First-principles data

Meep, on r2SCAN gives CaNiZn [P-62m] a WGP ER (λ = 248 nm) of 12.0 dB and a wire-grid transmittance T at λ = 248 nm of 36 %.
Meep, on r2SCAN+U with the gap of HSE06 gives BaNiF4 [Cmc2_1] a WGP ER (λ = 248 nm) of -0.1 dB and a wire-grid transmittance T at λ = 248 nm of 99 %.
Meep, on r2SCAN predicts that La6ZrO12 [R-3] has a WGP ER (λ = 248 nm) of 2.0 dB and a wire-grid transmittance T at λ = 248 nm of 93 %.
Meep, on r2SCAN+rVV10 predicts that Th4SbTe3 [P4/mmm] has a WGP ER (λ = 248 nm) of 34.9 dB and a wire-grid transmittance T at λ = 248 nm of 45 %.